{"compound": "TaTi2C3", "space_group": "Immm, #71", "method": "MACE-MPA-0 (machine-learned potential)", "energy of mixing ΔE_mix (reference states: TaC and TiC, both in space group Fm-3m) [meV/atom]": -63.22}